Calculated properties

gas-phase reaction Os(CO)3 → Os(CO)2 + CO | a collision-limit estimate on CCSD(T)//PBE0-D3(BJ) (remark: not checked against measurements; spin-orbit coupling is treated only roughly; a ground state's spin is unsure) | upper-limit estimate of log10(k$_∞$ / s⁻¹) at T = 200 °C -5.7 | upper-limit estimate of log10(k$_∞$ / s⁻¹) at T = 300 °C -1.8 | upper-limit estimate of log10(k$_∞$ / s⁻¹) at T = 400 °C 0.9
the gas-phase reaction FeCl3 → FeCl2 + Cl | a collision-limit estimate on PBE0-D3(BJ) (remark: not checked against measurements) | upper-limit estimate of log10(k$_∞$ / s⁻¹) at T = 200 °C -9.9 | upper-limit estimate of log10(k$_∞$ / s⁻¹) at T = 300 °C -5.4 | upper-limit estimate of log10(k$_∞$ / s⁻¹) at T = 400 °C -2.2
gas-phase reaction [Mg(OEt)2]2 → 2 Mg(OEt)2 | a collision-limit estimate on r²SCAN-D4//PBE0-D3(BJ) (remark: not checked against measurements) | upper-limit estimate of log10(k$_∞$ / s⁻¹) at T = 200 °C -11.8 | upper-limit estimate of log10(k$_∞$ / s⁻¹) at T = 300 °C -6.3 | upper-limit estimate of log10(k$_∞$ / s⁻¹) at T = 400 °C -2.4
the gas-phase reaction [Ge(NEtMe)2]2 → 2 Ge(NEtMe)2 | a collision-limit estimate on ωB97M-V//PBE0-D3(BJ) (remark: not checked against measurements) | upper-limit estimate of log10(k$_∞$ / s⁻¹) at T = 200 °C 11.6 | upper-limit estimate of log10(k$_∞$ / s⁻¹) at T = 300 °C 13.0
gas-phase reaction CoCp(CO)(NMe3) → CoCp(CO) + NMe3 | a collision-limit estimate on r²SCAN-D4//PBE0-D3(BJ) (remark: not checked against measurements; a ground state's spin is unsure) | upper-limit estimate of log10(k$_∞$ / s⁻¹) at T = 200 °C 11.3 | upper-limit estimate of log10(k$_∞$ / s⁻¹) at T = 300 °C 12.4
gas-phase reaction WCl5(AsH3) → WCl5 + AsH3 | a collision-limit estimate on ωB97M-V//PBE0-D3(BJ) (remark: not checked against measurements; spin-orbit coupling is treated only roughly; at the collision or kT/h limit) | upper-limit estimate of log10(k$_∞$ / s⁻¹) at T = 400 °C 13.1
gas-phase reaction Rh(allyl)(C2H4)2 → Rh(C2H4)2 + allyl | a collision-limit estimate on CCSD(T)//PBE0-D3(BJ) (remark: not checked against measurements; the program warned about an electronic state) | upper-limit estimate of log10(k$_∞$ / s⁻¹) at T = 200 °C -11.8 | upper-limit estimate of log10(k$_∞$ / s⁻¹) at T = 300 °C -6.3 | upper-limit estimate of log10(k$_∞$ / s⁻¹) at T = 400 °C -2.5
the gas-phase reaction [SnMe2]2 → 2 SnMe2 | a collision-limit estimate on PBE0-D3(BJ) (remark: not checked against measurements) | upper-limit estimate of log10(k$_∞$ / s⁻¹) at T = 200 °C 3.5 | upper-limit estimate of log10(k$_∞$ / s⁻¹) at T = 300 °C 6.0 | upper-limit estimate of log10(k$_∞$ / s⁻¹) at T = 400 °C 7.8
gas-phase reaction Ti(MeCp)(OtBu)3 → Ti(MeCp)(OtBu)2 + OtBu | a collision-limit estimate on PBE0-D3(BJ) (remark: not checked against measurements) | upper-limit estimate of log10(k$_∞$ / s⁻¹) at T = 200 °C -16.8 | upper-limit estimate of log10(k$_∞$ / s⁻¹) at T = 300 °C -10.1 | upper-limit estimate of log10(k$_∞$ / s⁻¹) at T = 400 °C -5.5
the gas-phase reaction GeCl3(iPr-amd) → GeCl3 + iPr-amd, iPr-amd: N,N'-diisopropylacetamidinato | a collision-limit estimate on ωB97M(2)//PBE0-D3(BJ) (remark: not checked against measurements) | upper-limit estimate of log10(k$_∞$ / s⁻¹) at T = 200 °C -16.1 | upper-limit estimate of log10(k$_∞$ / s⁻¹) at T = 300 °C -9.6 | upper-limit estimate of log10(k$_∞$ / s⁻¹) at T = 400 °C -5.1
gas-phase reaction [GaCl2Br]2 → 2 GaCl2Br | a collision-limit estimate on ωB97M-V//PBE0-D3(BJ) (remark: not checked against measurements) | upper-limit estimate of log10(k$_∞$ / s⁻¹) at T = 200 °C 8.9 | upper-limit estimate of log10(k$_∞$ / s⁻¹) at T = 300 °C 10.7 | upper-limit estimate of log10(k$_∞$ / s⁻¹) at T = 400 °C 12.0
gas-phase reaction Ga(dmap)3 → Ga(dmap)2 + dmap, dmap: 1-dimethylamino-2-propoxo | a collision-limit estimate on ωB97M(2)//PBE0-D3(BJ) (remark: not checked against measurements) | upper-limit estimate of log10(k$_∞$ / s⁻¹) at T = 200 °C -23.2 | upper-limit estimate of log10(k$_∞$ / s⁻¹) at T = 300 °C -15.3 | upper-limit estimate of log10(k$_∞$ / s⁻¹) at T = 400 °C -9.8
the gas-phase reaction MoF3Cl2 → MoF3Cl + Cl | a collision-limit estimate on CCSD(T)//PBE0-D3(BJ) (remark: not checked against measurements) | upper-limit estimate of log10(k$_∞$ / s⁻¹) at T = 200 °C -8.5 | upper-limit estimate of log10(k$_∞$ / s⁻¹) at T = 300 °C -4.0 | upper-limit estimate of log10(k$_∞$ / s⁻¹) at T = 400 °C -1.0
gas-phase reaction ReCl(CO)5 → Re(CO)5 + Cl | a collision-limit estimate on CCSD(T)//PBE0-D3(BJ) (remark: not checked against measurements) | upper-limit estimate of log10(k$_∞$ / s⁻¹) at T = 200 °C -22.8 | upper-limit estimate of log10(k$_∞$ / s⁻¹) at T = 300 °C -15.8 | upper-limit estimate of log10(k$_∞$ / s⁻¹) at T = 400 °C -10.9
gas-phase reaction Cu(nacnac) → Cu + nacnac, nacnac: N,N'-dimethyl-2,4-pentanediiminato | a collision-limit estimate on r²SCAN-D4//PBE0-D3(BJ) (remark: not checked against measurements) | upper-limit estimate of log10(k$_∞$ / s⁻¹) at T = 200 °C -21.9 | upper-limit estimate of log10(k$_∞$ / s⁻¹) at T = 300 °C -15.0 | upper-limit estimate of log10(k$_∞$ / s⁻¹) at T = 400 °C -10.1
gas-phase reaction In(hfac)3 → In(hfac)2 + hfac, hfac: hexafluoroacetylacetonato | a collision-limit estimate on PBE0-D3(BJ) (remark: not checked against measurements) | upper-limit estimate of log10(k$_∞$ / s⁻¹) at T = 200 °C -19.5 | upper-limit estimate of log10(k$_∞$ / s⁻¹) at T = 300 °C -12.2 | upper-limit estimate of log10(k$_∞$ / s⁻¹) at T = 400 °C -7.1
gas-phase reaction GaCl2(NEt2) → GaCl(NEt2) + Cl | a collision-limit estimate on ωB97M(2)//PBE0-D3(BJ) (remark: not checked against measurements) | upper-limit estimate of log10(k$_∞$ / s⁻¹) at T = 200 °C -29.4 | upper-limit estimate of log10(k$_∞$ / s⁻¹) at T = 300 °C -21.3 | upper-limit estimate of log10(k$_∞$ / s⁻¹) at T = 400 °C -15.5
gas-phase reaction GaH3(C2H4) → GaH3 + C2H4 | a collision-limit estimate on ωB97M-V//PBE0-D3(BJ) (remark: not checked against measurements; a ligand is only loosely held) | upper-limit estimate of log10(k$_∞$ / s⁻¹) at T = 200 °C 12.3 | upper-limit estimate of log10(k$_∞$ / s⁻¹) at T = 300 °C 12.9
gas-phase reaction BHMe2 → BHMe + Me | a collision-limit estimate on r²SCAN-D4//PBE0-D3(BJ) (remark: not checked against measurements) | upper-limit estimate of log10(k$_∞$ / s⁻¹) at T = 200 °C -26.7 | upper-limit estimate of log10(k$_∞$ / s⁻¹) at T = 300 °C -18.8 | upper-limit estimate of log10(k$_∞$ / s⁻¹) at T = 400 °C -13.3
the gas-phase reaction ZrCl2(OH)2 → ZrCl(OH)2 + Cl | a collision-limit estimate on ωB97M(2)//PBE0-D3(BJ) (remark: not checked against measurements) | upper-limit estimate of log10(k$_∞$ / s⁻¹) at T = 200 °C -37.1 | upper-limit estimate of log10(k$_∞$ / s⁻¹) at T = 300 °C -27.8 | upper-limit estimate of log10(k$_∞$ / s⁻¹) at T = 400 °C -21.2
gas-phase reaction NbCl5(py) → NbCl5 + pyridine, py: pyridine | a collision-limit estimate on ωB97M-V//PBE0-D3(BJ) (remark: not checked against measurements) | upper-limit estimate of log10(k$_∞$ / s⁻¹) at T = 200 °C 6.5 | upper-limit estimate of log10(k$_∞$ / s⁻¹) at T = 300 °C 8.6 | upper-limit estimate of log10(k$_∞$ / s⁻¹) at T = 400 °C 10.1
gas-phase reaction GeH3(OMe) → GeH2(OMe) + H | a collision-limit estimate on PBE0-D3(BJ) (remark: not checked against measurements) | upper-limit estimate of log10(k$_∞$ / s⁻¹) at T = 200 °C -19.6 | upper-limit estimate of log10(k$_∞$ / s⁻¹) at T = 300 °C -13.2 | upper-limit estimate of log10(k$_∞$ / s⁻¹) at T = 400 °C -8.7
gas-phase reaction Al(NHMe)3 → Al(NHMe)2 + NHMe | a collision-limit estimate on PBE0-D3(BJ) (remark: not checked against measurements) | upper-limit estimate of log10(k$_∞$ / s⁻¹) at T = 200 °C -23.4 | upper-limit estimate of log10(k$_∞$ / s⁻¹) at T = 300 °C -15.9 | upper-limit estimate of log10(k$_∞$ / s⁻¹) at T = 400 °C -10.7
the gas-phase reaction PtI3 → PtI2 + I | a collision-limit estimate on PBE0-D3(BJ) (remark: not checked against measurements; spin-orbit coupling is treated only roughly) | upper-limit estimate of log10(k$_∞$ / s⁻¹) at T = 200 °C -0.1 | upper-limit estimate of log10(k$_∞$ / s⁻¹) at T = 300 °C 2.5 | upper-limit estimate of log10(k$_∞$ / s⁻¹) at T = 400 °C 4.3